Computed values

| formula | space group | method | result |
|---|---|---|---|
| monoclinic Ga1 Ge1 S3 | C2/m, no. 12 | r²SCAN+rVV10 | me* along b 0.21 mₑ; conduction-band effective mass at 22° from [101] 0.65 mₑ; conduction-band effective mass at 2° from [10−1] 1.6 mₑ |
| tetragonal Ce1 N1 Sb1 Zn1 | P4/nmm, no. 129 | r²SCAN | electron effective mass in the ab plane 7.5 mₑ; electron effective mass along c 5.1 mₑ |
| tetragonal Cd1 Np1 O8 Pa2 | I-4m2, no. 119 | r²SCAN | electron effective mass in the ab plane 16 mₑ; electron effective mass along c 4.3 mₑ |
| orthorhombic Br4 Ru1 | Cmmm, no. 65 | r²SCAN+rVV10 | effective electron mass in the a direction 2.9 mₑ; electron effective mass along c 8.8 mₑ; me* along b 15 mₑ |
| monoclinic Bi1 Ga1 In2 S6 | C2/c, no. 15 | r²SCAN+rVV10 | electron effective mass in a direction tilted 5 degrees from the c axis 0.39 mₑ; me* along b 0.40 mₑ; effective electron mass at 5° to the a* axis 2.4 mₑ |
| orthorhombic Cr1 Cs1 F6 In2 | Pnnm, no. 58 | r²SCAN+U | me* along b 1.2 mₑ; effective electron mass in the a direction 1.2 mₑ; electron effective mass along c 1.6 mₑ |
| triclinic Ba1 Co4 O12 Sr3 | P1, no. 1 | r²SCAN+U | effective mass mn* for electrons 6° away from the a axis 8.9 mₑ; conduction-band effective mass at 10° from [011] 48 mₑ |
| monoclinic Bi1 C2 Cs2 O6 | C2/m, no. 12 | r²SCAN | me* along b 22 mₑ |
| monoclinic Br12 Ca5 Mn1 | C2/m, no. 12 | r²SCAN+U+rVV10 | effective electron mass in the a direction 1.8 mₑ; me* along b 1.8 mₑ |
| K2UO3S | Immm | r²SCAN | effective electron mass in the a direction 16 mₑ; me* along b 31 mₑ |
| monoclinic Pa1 Pb1 Pd1 Se3 | P21/m, no. 11 | r²SCAN+rVV10 | effective electron mass in the a direction 0.87 mₑ; me* along b 1.4 mₑ; effective mass of electrons along the ab-plane normal 3.0 mₑ |
| Na2SrMgBi2 | Pmc21 | r²SCAN+rVV10 | electron effective mass along c 0.061 mₑ; effective electron mass in the a direction 0.074 mₑ; me* along b 0.079 mₑ |
| monoclinic Cu2 Mn1 S2 Se2 Sn1 | C2, no. 5 | r²SCAN | effective mass mn* for electrons 20° away from the a axis 0.14 mₑ; me* along b 0.19 mₑ; conduction-band effective mass at 20° from the normal to the (001) plane 0.21 mₑ |
| tetragonal F6 Hg1 Na1 Tl1 | P42nm, no. 102 | r²SCAN | electron effective mass in the ab plane 0.52 mₑ; electron effective mass along c 0.49 mₑ |
| trigonal Cr2 Mn1 O8 Sr1 | P-3m1, no. 164 | r²SCAN+U | electron effective mass in the ab plane 2.5 mₑ; electron effective mass along c 4.5 mₑ |
| monoclinic Ce2 Li3 Sc1 Se6 | C2/m, no. 12 | r²SCAN | electron effective mass along [101] 0.73 mₑ; me* along b 0.74 mₑ; conduction-band effective mass at 2° from [10−1] 1.1 mₑ |
| monoclinic Hf1 Li4 S4 | C2/m, no. 12 | r²SCAN | me* along b 0.24 mₑ; effective electron mass in the a direction 2.1 mₑ |
| monoclinic Br7 Cs1 Pb2 Rb2 | C2/m, no. 12 | r²SCAN+rVV10 | effective electron mass in the a direction 0.22 mₑ; me* along b 0.23 mₑ; effective mass of electrons along the ab-plane normal 14 mₑ |
| orthorhombic Mg1 S4 Tb1 Tm1 | Imma, no. 74 | r²SCAN | effective electron mass in the a direction 0.45 mₑ; electron effective mass along c 0.47 mₑ; me* along b 0.48 mₑ |
| alpha-K2Hg3Sn2S8 | - | r²SCAN+rVV10 | effective electron mass in the a direction 0.31 mₑ; me* along b 0.32 mₑ; electron effective mass along c 0.61 mₑ |
| Ba3SrPa2N6 | C2/m | r²SCAN | me* along b 0.33 mₑ; electron effective mass in a direction tilted 3 degrees from the c axis 0.40 mₑ; effective electron mass at 3° to the a* axis 1.5 mₑ |
| monoclinic Li3 Ni2 O6 Os1 | C2/m, no. 12 | r²SCAN+U | effective electron mass in the a direction 1.2 mₑ; me* along b 1.3 mₑ |
| monoclinic C5H5NO3S | P21/c, no. 14 | r²SCAN+rVV10 | effective mass mn* for electrons 6° away from the a axis 1.1 mₑ; conduction-band effective mass at 6° from the normal to the (001) plane 3.0 mₑ |
| tetragonal Cr2 F2 O1 Se2 Sr2 | I4/mmm, no. 139 | r²SCAN | electron effective mass in the ab plane 0.57 mₑ |